Computed values

Task: estimate the HSE result for an interstitial O defect in the near-interface region of an amorphous Al2O3/bixbyite In2O3(001) stack (0.0 Å into the amorphous Al2O3 from interface 2, bonded to 2 Al + 1 O at charge +2, bonded to 4 In at charge -2) (remark: one site in one model; not converged with the cell's size; this method missed its lab check).
Answer: position of the +2/0 defect level above the bixbyite In2O3 valence band maximum 1.34 eV, transition level below conduction band of bixbyite In2O3 (+2/0) 1.26 eV, +2/0 CTL referenced to the VBM of amorphous Al2O3 0.87 eV and Ec − E(+2/0), amorphous Al2O3 4.57 eV